Computed values

We ran r2SCAN on an O atom (bonded to 2 In and 2 Ga; 3.07 Å from the defect) at interstitial H (charge +1; as a hydroxyl; nearest metals Ga at 2.5 Å, In at 2.7 Å, In at 2.8 Å, Ga at 3.1 Å and In at 3.1 Å) in amorphous InGaO_x (In/Ga = 2/1) (remark: not checked against measurements; a learned potential made the glass; includes a lasting rearrangement of the glass; without the cell's charged background, about 0.2 eV higher per unit of positive charge; with the core hole its sign may differ) and found that its initial-state O 1s core-level shift (CLS) from the mean O binding energy in the defect-free film is -0.26 eV and its initial-state O 1s core-level shift (CLS) from the same atom's binding energy in the pristine structure is -0.13 eV.
When an Er atom occupying a Hf lattice site (Er_{Hf}) in 1T-hafnium(IV) sulfide (P-3m1) is calculated with r2SCAN+rVV10 with HSE06 band edges (remark: this method missed its lab check), the maximum stable charge state is 0.00 e and the lowest thermodynamically stable charge state is -1 e.